Q: What does r2SCAN give for the copper tantalum sulfide CuTaS3 [No. 62] (evaluated at temperature T = 600 K)?
A: The median group velocity of heat-carrying phonons along the direction of highest thermal conductivity is 2.2 km s⁻¹ and the τ_median of heat carriers along the axis of largest κ is 15 ps.

Q: What does r2SCAN give for the calcium platinum oxide Ca2PtO4 [No. 55] (evaluated at temperature T = 300 K)?
A: The median group velocity of heat-carrying phonons along the direction of highest thermal conductivity is 2.9 km s⁻¹ and the τ_median of heat carriers along the axis of largest κ is 10 ps.

Q: What does r2SCAN give for RbGeIO6 [P312] (at 600 K)?
A: The median velocity of phonons carrying heat along the worst-conducting direction is 1.7 km s⁻¹ and the median lifetime of heat-carrying phonons along the direction of lowest thermal conductivity is 5.3 ps.

Q: What does r2SCAN+rVV10 give for Ba2Ca2SbAsO [No. 107] (evaluated at temperature T = 600 K)?
A: The median group velocity of heat-carrying phonons along the direction of highest thermal conductivity is 2.0 km s⁻¹ and the τ_median of heat carriers along the axis of largest κ is 5.1 ps.

Q: What does r2SCAN give for SrSnS3 [Cmcm] (at 300 K)?
A: The median velocity of phonons carrying heat along the worst-conducting direction is 1.9 km s⁻¹ and the median lifetime of heat-carrying phonons along the direction of lowest thermal conductivity is 18 ps.

Task: estimate the r2SCAN result for CBBF [No. 155] (evaluated at temperature T = 300 K).
Answer: median group velocity of heat-carrying phonons along the direction of highest thermal conductivity 3.2 km s⁻¹ and τ_median of heat carriers along the axis of largest κ 1.2 ps

Task: estimate the r2SCAN+rVV10 result for SnGeSe2 [No. 31] (evaluated at temperature T = 300 K).
Answer: median group velocity of heat-carrying phonons along the direction of highest thermal conductivity 1.3 km s⁻¹ and τ_median of heat carriers along the axis of largest κ 9.3 ps

Task: estimate the r2SCAN result for AgIn(SeO4)2 [No. 12] (evaluated at temperature T = 300 K).
Answer: median group velocity of heat-carrying phonons along the direction of highest thermal conductivity 1.6 km s⁻¹ and τ_median of heat carriers along the axis of largest κ 1.6 ps